Computed values

Crystal	Space group	Case	Functional	Remark	γ_surf [J/m2]
ScGa3C3(11-20)	P-6m2	6.9 Å film	DFT (LDA)	doubtful: it includes the strain energy of another functional's geometry	0.41